Simulation summary

When the Al_{Zr}–Ga_{Zr} pair in monoclinic zirconium dioxide (No. 14) (in the q = -2 charge state) is calculated with r2SCAN (remark: such values missed their lab check), the initial-state shift in O 1s core-electron binding energy (ΔCEBE) from its perfect-crystal value, for a single atom 4.4 Å from the defect center is -0.77 eV.
We ran r2SCAN on the Ca_{Hf}–S_{O} pair in monoclinic hafnia (No. 14) (-2 charge state, on the oxygen site with 3 hafnium neighbors between 2.04 and 2.14 Å) (remark: such values missed their lab check) and found that its initial-state O 1s core-level shift (CLS, binding-energy scale) from the perfect lattice for one atom in the shell 2.3 Å from the defect center, ranked 3rd of the shell's 3 site classes by decreasing value is -0.90 eV, its initial-state O 1s core-level shift (ΔBE) from pristine bulk for one atom in the shell 2.3 Å from the defect center, ranked 2nd of the shell's 3 site classes by decreasing value is -0.83 eV, its initial-state O 1s ΔBE referenced to the defect-free host (1 atom, distance to defect center 2.3 Å, algebraic maximum over 3 nonequivalent sites at that distance) is -0.75 eV, its initial-state shift in O 1s core-electron binding energy (ΔCEBE) from its perfect-crystal value, for a single atom 2.7 Å from the defect center is -0.95 eV, its initial-state shift in O 1s core-electron binding energy (ΔCEBE) from its perfect-crystal value, for a single atom 3.0 Å from the defect center is -0.54 eV and its O 1s binding energy shift from the defect-free crystal in the initial-state approximation, for one atom 3.4 Å from the defect centre (lower value of 2 site types at this distance) is -0.78 eV.
When Ca on Ga's site next to a vacancy of O in beta-Ga2O3 (C2/m) (charge -1, on the O site with 3 Ga at 1.84 to 1.94 Å and the Ga site with 6 O at 1.94 to 2.07 Å) is calculated with r2SCAN (remark: such values missed their lab check), the initial-state ΔE_B(O 1s) w.r.t. perfect crystal (avg. of 2 atoms at r = 2.5 Å from defect center, lower-valued of 2 site types at this r) is -1.04 eV, the mean O 1s BE shift vs. defect-free bulk in the initial-state approximation (2 atoms 2.5 Å from the defect centre, higher-valued of 2 groups at this distance) is -0.79 eV, the initial-state shift in O 1s core-electron binding energy (ΔCEBE) from its perfect-crystal value, for a single atom 2.8 Å from the defect center is -0.01 eV, the initial-state shift in O 1s core-electron binding energy (ΔCEBE) from its perfect-crystal value, for a single atom 2.9 Å from the defect center is -0.04 eV, the initial-state O 1s core-level binding-energy shift relative to the perfect crystal, averaged over 2 atoms 3.0 Å from the defect center is -0.34 eV and the initial-state shift in O 1s core-electron binding energy (ΔCEBE) from its perfect-crystal value, for a single atom 3.2 Å from the defect center is -0.82 eV.
When the Ga_{Hf}–Ta_{Hf} pair in ordered Hf0.5Zr0.5O2 (No. 7) (ferroelectric orthorhombic phase with alternating (001) planes of Hf and Zr, q = -2) is calculated with r2SCAN (remark: such values missed their lab check), the O 1s binding energy shift from the defect-free crystal in the initial-state approximation, for one atom 3.1 Å from the defect centre (lower value of 2 site types at this distance) is -0.59 eV, the O 1s BE(defective) − BE(pristine), initial state only, single atom, higher-valued of 2 kinds of site at 3.1 Å from the defect centre is -0.17 eV, the initial-state shift in O 1s core-electron binding energy (ΔCEBE) from its perfect-crystal value, for a single atom 3.5 Å from the defect center is -0.21 eV, the initial-state shift in O 1s core-electron binding energy (ΔCEBE) from its perfect-crystal value, for a single atom 3.6 Å from the defect center is -0.80 eV, the initial-state shift in O 1s core-electron binding energy (ΔCEBE) from its perfect-crystal value, for a single atom 3.7 Å from the defect center is -0.35 eV and the initial-state shift in O 1s core-electron binding energy (ΔCEBE) from its perfect-crystal value, for a single atom 3.8 Å from the defect center is 0.10 eV.
We ran r2SCAN on the Hf_{La}–V_{O} pair in hexagonal lanthana (No. 164) (+3 charge state, on the oxygen site with 4 lanthanum neighbors between 2.37 and 2.45 Å) (remark: such values missed their lab check) and found that its initial-state O 1s core-level binding-energy shift relative to the perfect crystal, averaged over 2 atoms 1.8 Å from the defect center is 0.45 eV, its initial-state shift in O 1s core-electron binding energy (ΔCEBE) from its perfect-crystal value, for a single atom 1.9 Å from the defect center is 0.44 eV, its initial-state O 1s core-level binding-energy shift relative to the perfect crystal, averaged over 3 atoms 3.1 Å from the defect center is 0.53 eV and its initial-state O 1s core-level binding-energy shift relative to the perfect crystal, averaged over 3 atoms 3.9 Å from the defect center is 0.41 eV.
When the C_{O}–Ga_{Al} pair in alpha-aluminum oxide (in the q = +2 charge state) is calculated with r2SCAN (remark: such values missed their lab check), the initial-state shift in O 1s core-electron binding energy (ΔCEBE) from its perfect-crystal value, for a single atom 2.7 Å from the defect center is 1.03 eV, the O 1s binding energy shift from the defect-free crystal in the initial-state approximation, for one atom 3.2 Å from the defect centre (lower value of 2 site types at this distance) is 0.81 eV, the O 1s BE(defective) − BE(pristine), initial state only, single atom, higher-valued of 2 kinds of site at 3.2 Å from the defect centre is 1.15 eV, the initial-state shift in O 1s core-electron binding energy (ΔCEBE) from its perfect-crystal value, for a single atom 3.3 Å from the defect center is 0.63 eV, the initial-state shift in O 1s core-electron binding energy (ΔCEBE) from its perfect-crystal value, for a single atom 4.1 Å from the defect center is 1.03 eV and the initial-state shift in O 1s core-electron binding energy (ΔCEBE) from its perfect-crystal value, for a single atom 4.4 Å from the defect center is 1.04 eV.